Calculated properties

Formula	Case	Theory	Shortest Cl-Si distance (adsorbate Cl, surface Si) [Å]
atomic Cl adsorbed on Si-terminated MnP-type RhSi(011) (axes b < a < c) precovered with 4.4 PF3 per nm²	1.58 nm² of surface per periodic cell	rev-vdW-DF2	2.10